MnOF (Imma), at 600 K by r²SCAN+U -> κph ∥ a 8.5 W/m·K, LTC along the b-axis 2.3 W/m·K, κ_lat (c axis) 3.6 W/m·K
CsPr(SO4)2 (Pnna), at 300 K by DFT-r2SCAN -> κph ∥ a 0.96 W/m·K, LTC along the b-axis 0.49 W/m·K, κ_lat (c axis) 1.2 W/m·K
tetragonal Cd2SnSiP4 (I-4, #82), at a temperature of 300 K by DFT-r2SCAN -> κph ∥ a 13 W/m·K, LTC along the b-axis 13 W/m·K, κ_lat (c axis) 11 W/m·K
Ba6O5F (C2/m), at 300 K by DFT-r2SCAN (remark: metallic, and in good metals electrons carry most of the heat; the lattice part leaves out scattering by electrons, so may be too high) -> κph ∥ a 3.7 W/m·K, LTC along the b-axis 3.5 W/m·K, κ_lat (c axis) 3.8 W/m·K